r²SCAN gives MnNi4Si (space group C2/m) an EFG V_zz (Mn) of -2.34 ×10²¹ V/m², an asymmetry parameter of the electric field gradient at Mn of 0.53, an absolute value of eQV_zz/h at the manganese nucleus of 18.7 MHz, a highest Mn NQR frequency of 5.35 MHz, an EFG V_zz (Si) of -0.52 ×10²¹ V/m² and an asymmetry parameter of the electric field gradient at Si of 0.17.
r2SCAN+U+rVV10 gives Br8 In1 Mn2 Tl1 (space group C2/m, #12) an EFG V_zz (Tl) of -9.45 ×10²¹ V/m², an asymmetry parameter of the electric field gradient at Tl of 0.27, an EFG V_zz (Mn) of -4.85 ×10²¹ V/m², an asymmetry parameter of the electric field gradient at Mn of 0.08, an absolute value of eQV_zz/h at the manganese nucleus of 38.7 MHz and a highest Mn NQR frequency of 11.6 MHz.
r²SCAN gives Ag2 Sb1 Te1 (space group Amm2, #38) an EFG V_zz (Sb) of 8.20 ×10²¹ V/m², an asymmetry parameter of the electric field gradient at Sb of 0.49, an absolute value of eQV_zz/h at the antimony nucleus of 108 MHz, a highest Sb NQR frequency of 30.9 MHz, an EFG V_zz (Te) of 29.3 ×10²¹ V/m² and an asymmetry parameter of the electric field gradient at Te of 0.35.
r2SCAN+rVV10 gives Cs1 Li1 Se3 Zr1 (space group P21/m, #11) an EFG V_zz (Cs) of -7.20 ×10²¹ V/m², an asymmetry parameter of the electric field gradient at Cs of 0.85, an absolute value of eQV_zz/h at the cesium nucleus of 0.597 MHz, a highest Cs NQR frequency of 0.118 MHz, an EFG V_zz (Li) of 0.02 ×10²¹ V/m² and an asymmetry parameter of the electric field gradient at Li of 0.71.
r²SCAN gives Bi5 O12 Ru2 (space group C2/m, #12) an EFG V_zz (Ru) of -1.76 ×10²¹ V/m², an asymmetry parameter of the electric field gradient at Ru of 0.41, an absolute value of eQV_zz/h at the ruthenium nucleus of 19.5 MHz and a highest Ru NQR frequency of 5.68 MHz.
r2SCAN+U predicts that Rb3Ca2UO6 (space group C2/m) has an EFG V_zz (Ca) of 3.08 ×10²¹ V/m², an asymmetry parameter of the electric field gradient at Ca of 0.08, an absolute value of eQV_zz/h at the calcium nucleus of 3.04 MHz and a highest Ca NQR frequency of 0.650 MHz.
r²SCAN gives Co2 In1 Sb1 Ta2 (space group I-42d, #122) an EFG V_zz (Ta) of 4.96 ×10²¹ V/m², an asymmetry parameter of the electric field gradient at Ta of 0.88, an absolute value of eQV_zz/h at the tantalum nucleus of 380 MHz, a highest Ta NQR frequency of 74.7 MHz, an EFG V_zz (Co) of 1.69 ×10²¹ V/m² and an asymmetry parameter of the electric field gradient at Co of 0.82.
r²SCAN predicts that CrFeAl12 (space group Amm2) has an EFG V_zz (Cr) of 0.95 ×10²¹ V/m², an asymmetry parameter of the electric field gradient at Cr of 0.42, an absolute value of eQV_zz/h at the chromium nucleus of 3.43 MHz, a highest Cr NQR frequency of 1.76 MHz, an EFG V_zz (Fe) of -1.91 ×10²¹ V/m² and an asymmetry parameter of the electric field gradient at Fe of 0.67.
r²SCAN predicts that MnNi5Se (space group P4/mmm) has an EFG V_zz (Mn) of -0.45 ×10²¹ V/m², an asymmetry parameter of the electric field gradient at Mn of 0.00, an absolute value of eQV_zz/h at the manganese nucleus of 3.60 MHz, a highest Mn NQR frequency of 1.08 MHz, an EFG V_zz (Se) of 4.26 ×10²¹ V/m² and an asymmetry parameter of the electric field gradient at Se of 0.00.
r²SCAN predicts that Al1 Pd2 Y1 (space group P63/mmc, #194) has an EFG V_zz (Y) of -5.75 ×10²¹ V/m², an asymmetry parameter of the electric field gradient at Y of 0.00, an EFG V_zz (Al) of 3.28 ×10²¹ V/m², an asymmetry parameter of the electric field gradient at Al of 0.00, an absolute value of eQV_zz/h at the aluminum nucleus of 11.6 MHz and a highest Al NQR frequency of 3.49 MHz.
r²SCAN predicts that CaAg3O(PO4)3 (space group P21/m) has an EFG V_zz (Ca) of -2.92 ×10²¹ V/m², an asymmetry parameter of the electric field gradient at Ca of 0.49, an absolute value of eQV_zz/h at the calcium nucleus of 2.88 MHz and a highest Ca NQR frequency of 0.602 MHz.
r²SCAN predicts that Ag1 Ga6 Sr1 (space group P4/mmm, #123) has an EFG V_zz (Sr) of 0.52 ×10²¹ V/m², an asymmetry parameter of the electric field gradient at Sr of 0.00, an absolute value of eQV_zz/h at the strontium nucleus of 3.86 MHz, a highest Sr NQR frequency of 0.644 MHz, an EFG V_zz (Ag) of 3.27 ×10²¹ V/m² and an asymmetry parameter of the electric field gradient at Ag of 0.00.